hydroxylated monoclinic HfO2(-111), with 2.3 terminal OH and 2.3 bridging OH per nm², band of the torsion of OH bonded to Hf (mixed with the bend of OH bonded to Hf; motion of the slab's own bonds; one mode per cell) at the reacting site after the step O-H* + O-Hf(OH)3* → (O)2Hf(OH)2* + H2O (earlier: HfCl4 binds at O-H and loses Cl as HCl, then H2O replaces the grafted group's Cl with OH, releasing HCl (three times)), 1.3 nm² cell by r2SCAN+rVV10 (remark: the product may have lower forms; less sure, as it couples to atoms that were held) → share of the named motion in the band 41 %
siloxane-terminated α-quartz SiO2(0001), band of the rock of CH3 bonded to N (mixed with the antisymmetric deformation of CH3 bonded to N; the highest in wavenumber of 4 such; one mode per cell) at the reacting site after the step SiMe3(NMe2) → SiMe3* + NMe2*, 1.4 nm² surface cell by r2SCAN+rVV10 (remark: the product may have lower forms) → share of the named motion in the band 51 %
hydroxylated α-Al2O3(0001), with 15.3 bridging OH per nm², band of the antisymmetric Al-O stretch of OH bonded to two Al (mixed with the bend of OH bonded to two Al; one mode per cell) at the reacting site before the step O-H* + (O)2HfCl2* → (O)3HfCl* + HCl (earlier: HfCl4 binds at O-H and loses Cl as HCl, then the grafted group loses Cl as HCl to another O-H), 1.4 nm² cell by r2SCAN+rVV10 (remark: less sure, as it couples to atoms that were held) → share of the named motion in the band 30 %
bare Ir(111) surface, band of the umbrella of CH3 bonded to N (mixed with the antisymmetric deformation of CH3 bonded to Si; 2 modes per cell) at the reacting site before the step SiMe3* → SiMe2* + Me* (earlier: SiMe3(NMe2) dissociates at its bond to NMe2), 1.0 nm² surface cell by r2SCAN+rVV10 → share of the named motion in the band 71 %
OH-terminated amorphous InGaZnO4 (6.9 OH nm⁻²), band of the bend of OH bonded to Ga and In (mixed with the Mo-O stretch of O bonded to Ga and Mo; the 2nd highest in wavenumber of 3 such; one mode per cell) at the reacting site after the step O-H* + MoO2Cl2 → O-MoO2Cl* + HCl, 1.2 nm² surface cell by r2SCAN+rVV10 (remark: one small patch, and a learned potential made the glass; the product may have lower forms) → share of the named motion in the band 58 %
Ru(0001), with a quarter layer of O in hcp hollows (2×2), band of the wag of CH2 bonded to C and Ru (mixed with the bend of CH bonded to two C and Pt; one mode per cell) at the reacting site after the step Pt(MeCp)Me3 → C9H15Pt* + H* (Pt(MeCp)Me3 dissociates at a C-H bond of the ring's methyl), 1.0 nm² surface cell by r2SCAN+rVV10 (remark: the product may have lower forms) → share of the named motion in the band 57 %
NH2/H-terminated AlN(10-10) (one NH2 on each surface Al, one H on each surface N), band of the twist of NH2 bonded to Al and Hf (mixed with the wag of NH2 bonded to Al and Hf; one mode per cell) at the reacting site before the step N-H* + N-Hf(NH2)3* → (N)2Hf(NH2)2* + NH3 (earlier: HfCl4 binds at N-H and loses Cl as HCl, then NH3 replaces the grafted group's Cl with NH2, releasing HCl (three times)), 0.9 nm² surface cell by r2SCAN+rVV10 → share of the named motion in the band 33 %
β-Si3N4(0001) functionalized with NH2 at 6.0/nm² and NH at 6.0/nm², band of the bend of CH bonded to two C (mixed with the C-C stretch of CH bonded to two C; the highest in wavenumber of 9 such; one mode per cell) at the reacting site after the step N-H* + SiPh(OMe)3 → N-SiPh(OMe)2* + MeOH, 1.5 nm² surface cell by r2SCAN+rVV10 (remark: the product may have lower forms) → share of the named motion in the band 72 %